Ag6Zn6In in Immm / r2SCAN (remark: metallic, and in good metals electrons carry most of the heat) / bulk-to-shear modulus ratio: 3.06 / longitudinal sound velocity: 3.85 km s⁻¹ / shear wave velocity: 1.84 km s⁻¹ / Debye-averaged speed of sound: 2.07 km s⁻¹ / θ_Debye: 242 K / minimal lattice thermal conductivity (k_min): 0.65 W/m-K
orthorhombic LaSiBi in Cmcm, no. 63 / r2SCAN+rVV10 (remark: metallic, and in good metals electrons carry most of the heat) / bulk-to-shear modulus ratio: 2.35 / longitudinal sound velocity: 2.95 km s⁻¹ / shear wave velocity: 1.54 km s⁻¹ / Debye-averaged speed of sound: 1.72 km s⁻¹ / θ_Debye: 169 K / minimal lattice thermal conductivity (k_min): 0.37 W/m-K
rhombohedral YZnPS in R-3m, no. 166 / r2SCAN+rVV10 / bulk-to-shear modulus ratio: 1.84 / longitudinal sound velocity: 4.32 km s⁻¹ / shear wave velocity: 2.42 km s⁻¹ / Debye-averaged speed of sound: 2.69 km s⁻¹ / θ_Debye: 287 K / minimal lattice thermal conductivity (k_min): 0.65 W/m-K
anti-Ruddlesden-Popper Ca4Sb2O in I4/mmm / r2SCAN+rVV10 / bulk-to-shear modulus ratio: 1.46 / longitudinal sound velocity: 5.18 km s⁻¹ / shear wave velocity: 3.10 km s⁻¹ / Debye-averaged speed of sound: 3.43 km s⁻¹ / θ_Debye: 348 K / minimal lattice thermal conductivity (k_min): 0.74 W/m-K
cubic Mg3Ti2Al18 in Fd-3m, no. 227 / r2SCAN (remark: metallic, and in good metals electrons carry most of the heat) / bulk-to-shear modulus ratio: 1.56 / longitudinal sound velocity: 7.64 km s⁻¹ / shear wave velocity: 4.49 km s⁻¹ / Debye-averaged speed of sound: 4.98 km s⁻¹ / θ_Debye: 575 K / minimal lattice thermal conductivity (k_min): 1.4 W/m-K
monoclinic Sc8SbTe3 in Pm, no. 6 / r2SCAN (remark: metallic, and in good metals electrons carry most of the heat) / bulk-to-shear modulus ratio: 1.65 / longitudinal sound velocity: 5.13 km s⁻¹ / shear wave velocity: 2.97 km s⁻¹ / Debye-averaged speed of sound: 3.30 km s⁻¹ / θ_Debye: 341 K / minimal lattice thermal conductivity (k_min): 0.74 W/m-K
tetragonal Li6FeN4 in P4_2/nmc, no. 137 / r2SCAN / bulk-to-shear modulus ratio: 1.18 / longitudinal sound velocity: 8.67 km s⁻¹ / shear wave velocity: 5.47 km s⁻¹ / Debye-averaged speed of sound: 6.02 km s⁻¹ / θ_Debye: 861 K / minimal lattice thermal conductivity (k_min): 2.5 W/m-K
hexagonal Co6NiAs4 in P-6m2, no. 187 / r2SCAN (remark: metallic, and in good metals electrons carry most of the heat) / bulk-to-shear modulus ratio: 2.43 / longitudinal sound velocity: 5.37 km s⁻¹ / shear wave velocity: 2.77 km s⁻¹ / Debye-averaged speed of sound: 3.10 km s⁻¹ / θ_Debye: 400 K / minimal lattice thermal conductivity (k_min): 1.1 W/m-K